Simulation summary

[r2SCAN] nickel gallium silicide (NiGaSi) (P4/nmm): magnetization M = 0.00 Bohr magnetons per atom
[r2SCAN] CaY2S2F4 (I4/mmm): magnetization M = 0.00 Bohr magnetons per atom
[r2SCAN] lanthanum scandium oxide (LaSc₂O₄) (R3̄m): magnetization M = 0.00 Bohr magnetons per atom
[r2SCAN+rVV10] Ba3HgTe2Se2 (C2/m): magnetization M = 0.00 Bohr magnetons per atom
[r2SCAN] triiron aluminide (Fe₃Al) (P4/mmm): magnetization M = 1.86 Bohr magnetons per atom; vs measured: Fe3Al (Fm-3m): saturation moment per atom = 1.3 μB
[r2SCAN] yttrium uranium oxide (YUO₄) (I4₁/amd): magnetization M = 0.17 Bohr magnetons per atom
[r2SCAN] niobium oxide (Nb₇O₈) (Cmmm): magnetization M = 0.00 Bohr magnetons per atom
[r2SCAN+rVV10] KAlTeSe (Fmmm): magnetization M = 0.00 Bohr magnetons per atom
[r2SCAN+rVV10] Ag₂HgGeTeSe₃ (Cm): magnetization M = 0.00 Bohr magnetons per atom
[r2SCAN] ThMgSbN (R3̄m): magnetization M = 0.00 Bohr magnetons per atom
[r2SCAN+rVV10] RbNa₂Th₂Mg₄P₄N₂F (I4/mmm): magnetization M = 0.00 Bohr magnetons per atom
[r2SCAN] Zr3Ir4Si4 (Immm): magnetization M = 0.00 Bohr magnetons per atom
[r2SCAN] NaSn₂I₃Br₂ (Cmcm): magnetization M = 0.00 Bohr magnetons per atom
[r2SCAN] intermetallic Co₆OsAl (P6̄m2) (remark: the magnetic order is undecided): magnetization M = 1.04 Bohr magnetons per atom
[r2SCAN] iron nickel silicide (Fe₃NiSi₄) (R3): magnetization M = 0.27 Bohr magnetons per atom
[r2SCAN+rVV10] Ga5As3S3 (Pna21): magnetization M = 0.00 Bohr magnetons per atom
[r2SCAN] titanium molybdenum nitride (Ti₂₅Mo₅N₂₉) (P4/m): magnetization M = 0.00 Bohr magnetons per atom
[r2SCAN] intermetallic RePt (Pmma): magnetization M = 0.00 Bohr magnetons per atom
[r2SCAN] tantalum rhenium oxide (TaReO₆) (Cmme): magnetization M = 0.00 Bohr magnetons per atom
[r2SCAN+rVV10] sodium lithium scandium telluride (NaLiSc₂Te₄) (P3̄m1): magnetization M = 0.00 Bohr magnetons per atom
[r2SCAN] Ac₃Sb₂N (Pnma): magnetization M = 0.00 Bohr magnetons per atom
[HSE06] ytterbium aluminum vanadium oxide (YbAlV₂O₈) (C2/m) (remark: the magnetic order is undecided): magnetization M = 0.00 Bohr magnetons per atom
[r2SCAN+rVV10] CsTlBr4 (P21/c): magnetization M = 0.00 Bohr magnetons per atom
[r2SCAN] CsThCo₄Ge₂P₂ (P4/mmm) (remark: the magnetic order is undecided): magnetization M = 0.47 Bohr magnetons per atom
[HSE06] pyrochlore gadolinium titanate: magnetization M = 0.00 Bohr magnetons per atom
[r2SCAN] intermetallic Fe₆CoPd (P4/mmm) (remark: the magnetic order is undecided): magnetization M = 2.39 Bohr magnetons per atom
[r2SCAN] manganese cobalt boride (MnCoB₈) (P2/m): magnetization M = 0.18 Bohr magnetons per atom
[r2SCAN+U] rhodium titanium vanadium oxide (RhTiVO₆) (P4₂nm): magnetization M = 0.00 Bohr magnetons per atom
[r2SCANh] strontium palladium tin oxide (Sr₁₆PdSn₇O₃₂) (P2/m): magnetization M = 0.00 Bohr magnetons per atom
[B3LYP] tetragonal lutetium pyrogermanate: magnetization M = 0.00 Bohr magnetons per atom
[r2SCAN+U+rVV10] NbVO5 (P4/n): magnetization M = 0.00 Bohr magnetons per atom
[r2SCAN+rVV10] Ag₂Nb₂WO₈F₂ (Aem2): magnetization M = 0.00 Bohr magnetons per atom